hexagonal Sn2Al3CoZr3 (P-62m, #189), (10-10) slab, film thickness 12.1 Å
functional: hybrid DFT (HSE06)
remark: doubtful: it includes the strain energy of another functional's geometry
specific surface energy: 1.24 J/m^2

triclinic In3Hg2Ag3Te2Se6 (P1, #1)
functional: DFT (PBEsol)
cell volume per atom: 29.0 A^3/atom

monoclinic ReInSr2O6 (P21/c, #14)
functional: MACE-MPA-0 (machine-learned potential)
cell volume per atom: 13.7 A^3/atom

tetragonal ZnNiPtTi (I-4m2, #119), Hf_Ti defect, 1 out of 8
functional: hybrid DFT (HSE06)
N(E) within ~0.4 eV of EF: 0.240 states/eV per atom

orthorhombic Sn2AuAg5 (Amm2, #38)
functional: DFT (r2SCAN)
remark: doubtful: the cell and its end members may not have kept one structure
ΔE_mix vs. Cmcm Au3Sn and Cmcm Ag3Sn: -6.532 meV/atom

KNbO3 (P4mm), Cr substituting for Nb, 25% Cr
functional: LDA+U
M_tot per cell: 1 Bohr magnetons
maximum local spin moment: 1.224 Bohr magnetons

tetragonal RuTi2 (I4/mmm, #139), (100) slab, film thickness 4.6 Å
functional: DFT (r2SCAN)
specific surface energy: 2.82 J/m^2

tetragonal SnSi2Ge3 (P-4m2, #115), V_Si^{×} defect (site 2 of 2), simulation box of 24 atoms
functional: DFT (PBEsol)
calculated gap between the highest occupied and lowest unoccupied levels: 0.000 eV

cubic WCr4V3 (Im-3m, #229)
functional: mBEEF
remark: doubtful: it includes the strain energy of another functional's geometry
ΔE_mix vs. Im-3m V3W5 and Im-3m V3Cr5: -7.407 meV/atom

rhombohedral Ti3La4O12 (R-3, #148), Pd_Ti defect (site 1 of 2), 1 out of 6
functional: DFT (PBEsol)
substitution energy: 8.41 eV

monoclinic CdGeBr4 (C2/m, #12), 2D form, 1L
functional: DFT-LDA
remark: doubtful: it includes the strain energy of another functional's geometry
E_f: -0.94 eV atom⁻¹

2H-TaS2
functional: rVV10
a: 3.361 Å
cell parameter along the c axis: 12.15 Å
experiment: a = 3.34 Å (2H)